Computed values

r2SCAN+rVV10 gives UIrS₄ (space group P2/m) a hole density of states mass of 14 m_e, an effective density of valence states at 300 K of 1.3e+21 per cm³ and a distance to the next valence band of its spin of 0.19 eV.
r2SCAN+rVV10 gives Ge₄Se₃S (space group P1̄) a hole density of states mass of 1.3 m_e, an effective density of valence states at 300 K of 3.5e+19 per cm³ and a distance to the next valence band of 0.59 eV.
r2SCAN+rVV10 predicts that Zr₂TeSe₃ (space group Cc) has a hole density of states mass of 0.63 m_e, an effective density of valence states at 300 K of 1.3e+19 per cm³ and a distance to the next valence band of 0.01 eV.
r2SCAN+rVV10 gives AsP₃ (space group Pm) a hole density of states mass of 1.4 m_e, an effective density of valence states at 300 K of 4e+19 per cm³ and a distance to the next valence band of 1.28 eV.